| Crystal | Symmetry | System | Theory | Remark | Result |
|---|---|---|---|---|---|
| chalcopyrite CdSnAs2 | I-42d | (110) surface, 4.3 Å film | r2SCAN | - | valence band maximum below the vacuum level 5.5 eV |
| wurtzite InP | P6_3mc, hexagonal | Pb_In defect, substituted fraction x = 1/18 | r²SCAN+rVV10 | doubtful | net μ_spin per cell 0.500 μ_B; maximum spin magnetic moment on a single atom 0.057 μ_B |
| Cu2HfP2 | P-3m1, trigonal | (0001) face, 12.1 Å slab | PBE | doubtful: it includes the strain energy of another functional's geometry | E_surf 0.6 J/m2 |
| Cd5S2SeTe2 | Cm, monoclinic | - | revTPSS | - | calculated energy gap between occupied and unoccupied states 0.066 eV |